Computed values

At the PET-OMat-S (machine-learned potential) level, ZrTiNb2Si4 [Pmm2] shows a cell volume per atom of 16.3 Å3/atom.
According to HSEsol, a nanosheet of HfSSe (remark: doubtful) has an IP of 6.14 eV.